Simulation summary

We ran DFT-r2SCAN on S at the Σ5 (210)[001] symmetric tilt grain boundary in bcc Mo (segregant areal density 1.13 nm^-2) (remark: this method missed its lab check) and found that its most negative segregation energy among the sites, from the most stable site in bulk Mo (negative = attractive) is -2.70 eV.